| formula | space group | case | measured | method | remark | surface energy σ [J m-2] |
|---|---|---|---|---|---|---|
| tetragonal In$_{11}$S$_{16}$ (110) | #115 | - | - | r2SCAN+rVV10 | - | 0.37 |
| ThSc2Co9 | R-3m | (11-26) surface | - | DFT-r2SCAN | - | 1.97 |
| monoclinic GeSi$_2$S$_6$ (20-1) | #15 | - | - | DFT-r2SCAN | - | 0.25 |
| Ti6Ga2C | P-3m1 | (10-10) surface | - | DFT-r2SCAN | - | 1.83 |
| monoclinic CaBa$_2$Ge$_2$N$_2$ (110) | #11 | - | - | DFT-r2SCAN | - | 0.66 |
| WC-type HfS (10-11) | - | - | - | DFT-r2SCAN | - | 1.76 |
| α-Fe (211) | - | - | Fe (δ, Im-3m): mean surface energy 2.22 J/m² (high temperature, printed temperature unit doubtful) | r2SCAN+rVV10 | - | 2.91 |
| trigonal Rh$_2$La$_4$Br$_3$ (0001) | #164 | - | - | r2SCAN+D4 | - | 0.08 |
| tetragonal HgTh$_2$ (001) | #140 | - | - | r2SCAN+rVV10 | - | 1.28 |
| NbVCr | Imma | (103) surface | - | DFT-r2SCAN | - | 2.83 |
| Ta5W2 | I4/mmm | (107) surface | - | DFT-r2SCAN | - | 2.83 |
| hexagonal Al$_3$LuC$_3$ (0001) | #194 | - | - | DFT-r2SCAN | may be polar | 1.99 |